S on O's site next to Y on Hf's site in monoclinic HfO2 (P21/c) (charge 0, spin 1/2, on the O site with 3 Hf at a mean 2.08 Å, about C1 symmetry) was studied in r²SCAN on HSE06 geometries (remark: this charge is never the stable one), where its net spin on all the Hf atoms equals 0.00 electrons, its net spin on all the O atoms equals 0.44 electrons, its net spin on all the S atoms equals 0.54 electrons and its net spin on all the Y atoms equals 0.02 electrons.